Simulation summary

compound, symmetry, system, theory, remark, result
trigonal Sc3Pt2 (10-10) surface, "P-3m1, no. 164", 7.9 Å film, SCAN+rVV10, -, workfunction 3.99 eV
trigonal SrAu2Ga2Sn (11-20) surface, "P-3m1, no. 164", 6.8 Å film, hybrid DFT (HSE06), doubtful: it includes the strain energy of another functional's geometry, E_surf 0.63 J/m2
tetragonal Tl2ZnF4 (001) surface, "I4/mmm, no. 139", 6.9 Å film, DFT (LDA), -, conduction band minimum below the vacuum level 2.46 eV
Tl2TeS3, Pnma, "Zn substituting for Tl, 1 in 8", TASK, doubtful, total spin moment ms of the cell 0.340 Bohr magnetons; largest on-site spin moment 0.127 Bohr magnetons
La5AgS8, I-4, "neutral S vacancy (site 2 of 2), 28-atom cell, from the pure elements", DFT-PBEsol, -, E_form 3.14 eV
trigonal Ba3Au2Zn2P4, "P-3m1, no. 164", "neutral P antisite on the Au site (P_{Au}), 33-atom cell, from the pure elements", PET-OMat-S (machine-learned potential), -, E_form 0.92 eV
tetragonal ordered Mg0.125Zn0.875O, "I-42m, no. 121", -, DFT (r2SCAN), -, a 4.554 Å; lattice constant c 18.20 Å
hexagonal Ba2Sr3In5Sn, "P-6m2, no. 187", "neutral missing Sr atom (V_{Sr}) (14-fold site), 33-atom cell, from the pure elements", PET-OMat-S (machine-learned potential), -, E_form 1.17 eV